Computed values

At the r2SCAN+U level, the (001) facet of Mg3Mo7O24 (P2_1, no. 4) (on: anion) shows an adsorption energy of CH3 on an anion of -1.16 eV.
At the r2SCAN+U level, the (001) facet of CuMg8Mn7O24 (P-1, no. 2) (on: anion) shows an adsorption energy of CH3 on an anion of -1.05 eV.